Computed values

ωB97M(2)//PBE0-D3(BJ) predicts that the gas-phase reaction AlH3(NMe3) + HF → AlH2F(NMe3) + H2 (remark: not checked against measurements; the reactants first form a complex; the barrier from the reactants' complex may be much higher) has an activation enthalpy at 298 K (one step, from separated reactants) of 0.2 kJ/mol.
r2SCAN gives a phosphorus dopant on a scandium site (P<sub>Sc</sub>) in ordered Sc<sub>0.125</sub>Al<sub>0.875</sub>N [Cm] (ordered phase of the alloy) a distance from the P atom to its nearest neighbour, N (charge +2) of 1.69 Å, a displacement of the P atom from the lattice site (charge +2) of 0.05 Å, a distance from the P atom to its nearest neighbour, N (charge 0) of 1.76 Å and a displacement of the P atom from the lattice site (charge 0) of 0.03 Å.
HSE06 on r2SCAN geometries gives an O atom (bonded to 4 Ga at 1.83 to 2.09 Å) in amorphous Ga<sub>2</sub>O<sub>3</sub> (quenched structure 3, no defects) (remark: such values missed their lab check; a learned potential made the glass) a quadrupole coupling C_Q of ¹⁷O of -3.19 MHz.
r2SCAN+rVV10 predicts that the reaction SiH2(g) + Cl* → SiH2Cl* (insertion in a surface bond) at a surface Ge atom next to Ge on Si(001)-2x1:Cl (slab model with a 2.36 nm² lateral cell) (remark: not checked against measurements; a structure isn't fully relaxed) has an adsorption energy before reaction (negative if bound) of -1.88 eV and a reaction energy (from the separated reactants to the product) of -3.32 eV.